Computed values

Q: What does DFT-r2SCAN give for Sc2SbTe (P6_3/mmc, No. 194)?
A: The total magnetic moment per atom is 0.00 Bohr magnetons per atom.

Task: estimate the DFT-r2SCAN result for Mn6CoOs (Cmmm).
Answer: total magnetic moment per atom 1.10 Bohr magnetons per atom

Task: estimate the r2SCAN0 result for CsPrP4O12 (P2_1/c, No. 14) (remark: 4f moments left out).
Answer: total magnetic moment per atom 0.00 Bohr magnetons per atom

Q: What does DFT-r2SCAN give for Hf3Zn3N (Fd-3m, No. 227)?
A: The total magnetic moment per atom is 0.00 Bohr magnetons per atom.

Q: What does r2SCAN+U give for K2CuF4 (Cmce) (remark: the magnetic order is undecided)?
A: The total magnetic moment per atom is 0.14 Bohr magnetons per atom.

Q: What does DFT-r2SCAN give for Tm3Re (Pnma) (remark: 4f moments left out)?
A: The total magnetic moment per atom is 0.00 Bohr magnetons per atom.

Task: estimate the r2SCAN+U result for Y3CuO6 (P-1, No. 2).
Answer: total magnetic moment per atom 0.00 Bohr magnetons per atom

Task: estimate the r2SCAN+U result for quadruple perovskite YbCu3Mn4O12.
Answer: total magnetic moment per atom 0.55 Bohr magnetons per atom

Q: What does DFT-r2SCAN give for Mg6RhAg5 (Immm)?
A: The total magnetic moment per atom is 0.00 Bohr magnetons per atom.

Q: What does DFT-r2SCAN give for Cd2Ge3O8 (P4332)?
A: The total magnetic moment per atom is 0.00 Bohr magnetons per atom.

Q: What does DFT-r2SCAN give for Sc6Pt5Ag (Immm)?
A: The total magnetic moment per atom is 0.00 Bohr magnetons per atom.

Q: What does DFT-r2SCAN give for RbScO2 (R-3m, No. 166)?
A: The total magnetic moment per atom is 0.00 Bohr magnetons per atom.

Q: What does r2SCAN+rVV10 give for CuInTeS (I2_12_12_1, No. 24)?
A: The total magnetic moment per atom is 0.00 Bohr magnetons per atom.

Task: estimate the DFT-r2SCAN result for TaCoB2 (Pnma, No. 62).
Answer: total magnetic moment per atom 0.00 Bohr magnetons per atom

Task: estimate the HSEsol result for LiNbO3-type ZnSnO3.
Answer: total magnetic moment per atom 0.00 Bohr magnetons per atom

Task: estimate the DFT-HSE06 result for AgZnGaS3 (Cm, No. 8).
Answer: total magnetic moment per atom 0.00 Bohr magnetons per atom

Q: What does DFT-HSE06 give for beta-NaGaO2?
A: The total magnetic moment per atom is 0.00 Bohr magnetons per atom.

Q: What does DFT-r2SCAN give for MgCr2Nb2S8 (Imm2, No. 44) (remark: the magnetic order is undecided)?
A: The total magnetic moment per atom is 0.00 Bohr magnetons per atom.

Task: estimate the DFT-HSE06 result for CdGa4P4S (Cm, No. 8).
Answer: total magnetic moment per atom 0.00 Bohr magnetons per atom

Q: What does DFT-r2SCAN give for SrLu2S4 (Pnma, No. 62)?
A: The total magnetic moment per atom is 0.00 Bohr magnetons per atom.

Task: estimate the r2SCAN+rVV10 result for CdP4O11 (P-1, No. 2).
Answer: total magnetic moment per atom 0.00 Bohr magnetons per atom

Task: estimate the DFT-r2SCAN result for BaPtSi (P2_13, No. 198).
Answer: total magnetic moment per atom 0.00 Bohr magnetons per atom

Q: What does DFT-r2SCAN give for HgP (R-3m)?
A: The total magnetic moment per atom is 0.00 Bohr magnetons per atom.

Q: What does DFT-r2SCAN give for Th3P4-type Nd3Te4 (remark: 4f moments left out)?
A: The total magnetic moment per atom is 0.00 Bohr magnetons per atom.

Q: What does DFT-r2SCAN give for SmAg3Se3 (R-3) (remark: 4f moments left out)?
A: The total magnetic moment per atom is 0.00 Bohr magnetons per atom.

Q: What does r2SCAN+rVV10 give for CaNiIn2 (Cmcm, No. 63)?
A: The total magnetic moment per atom is 0.00 Bohr magnetons per atom.

Q: What does DFT-r2SCAN give for TaNb (Cmmm)?
A: The total magnetic moment per atom is 0.00 Bohr magnetons per atom.

Task: estimate the HSE06+D3 result for Ga2Te5 (C2/m, No. 12).
Answer: total magnetic moment per atom 0.00 Bohr magnetons per atom

Task: estimate the rev-vdW-DF2 result for YTe3 (Cmcm).
Answer: total magnetic moment per atom 0.00 Bohr magnetons per atom

Task: estimate the rev-vdW-DF2 result for Bi2MgTe4 (R-3m, No. 166).
Answer: total magnetic moment per atom 0.00 Bohr magnetons per atom

Task: estimate the DFT-r2SCAN result for Ba2ZnSe3 (Pnma, No. 62).
Answer: total magnetic moment per atom 0.00 Bohr magnetons per atom

Task: estimate the DFT-r2SCAN result for Er6C3Te2 (P-3m1) (remark: 4f moments left out; the magnetic order is undecided).
Answer: total magnetic moment per atom 0.00 Bohr magnetons per atom